Ti at the grain boundary of a Σ3 (112)[1-10] symmetric tilt bicrystal of fcc Cu, 1.6 solute atoms per nm²; r2SCAN (remark: this method missed its lab check); segregation energy at the most stable site, relative to the most stable site in bulk Cu (negative = bound): -0.21 eV
aqueous Si–Si bond cleavage in Si(SiH3)2(OH)-SiH3 (a cluster model of silicon) by H2O with the assistance of H3PO4, 3 further explicit waters, etchant at 1 mol/L, direct path with no adduct; PBE0-D3(BJ)/SMD//B3LYP-D4 (remark: this method missed its lab check); ΔG(separated reactants → TS, 25 °C) for concerted Si–O formation, Si–Si cleavage and 3 H transfers: 120.1 kJ/mol; ΔG of the product complex vs. separated reactants (25 °C): -46.7 kJ/mol
D022 Pd3Ta; r2SCAN + Boltzmann transport (remark: this method missed its lab check); phonon-limited electron mean free path at 295 K along the a axis, calculated as ρλ divided by the phonon-limited resistivity: 15.6 nm; λc at 295 K, electron mean free path from (ρλ)_c/ρph,c: 14.5 nm; current-weighted electron MFP along a at 295 K: 16.3 nm; current-weighted electron mean free path along the c axis at 295 K: 16.2 nm
cleavage of free BH2(OH2)⁺ into BH(OH2) and H with the charge retained on the H fragment; ωB97M-V//ωB97X-D3(BJ) (remark: not checked against measurements; a structure keeps a stray imaginary mode); energy change on dissociation at 0 K: 11.62 eV